Computed values

Sr2RuIrSi2 (P-4m2)
functional: r²SCAN
volume: 24.7 Å³ per atom